DFT results

Crystal	System	Functional	Remark	Core-level O 1s binding energy (from the vacuum level of the adsorbate-free surface, calibrated to one measured line) [eV]	Core-level O 1s binding-energy shift (relative to the substrate's own line) [eV]	Initial-state part of the O 1s shift (relative to the substrate's own line) [eV]	Final-state (screening) part of the O 1s shift (relative to the substrate's own line) [eV]
dried a-SiO2 slab with a free OH coverage of 1.4 nm⁻² and strained Si exposed at the surface	surface O atom (bonded to Si, and to Al of the adsorbate; 1.0 Å below the adsorbate-free surface's top heavy atom) beside reacted AlMe3 (split into C2H6Al (on O) and CH3 (on Si)), adsorbate coverage of 0.69 per nm²	r2SCAN ΔSCF on r2SCAN+rVV10 geometries	its lab check passed, but had no case like this; one small patch, and a learned potential made the glass; the surface is metastable, as it has a lower form; other products may be lower	536.58	-1.59	-1.43	-0.16